Computed values

amorphous In-Ga-Zn oxide (In:Ga:Zn = 3:1:1), Zn atom (bonded to 4 O at 1.93 to 2.01 Å), defect-free, quenched sample 7 by LAK on r2SCAN geometries (remark: such values missed their lab check; a learned potential made the glass) => ⁶⁷Zn C_Q 13.7 MHz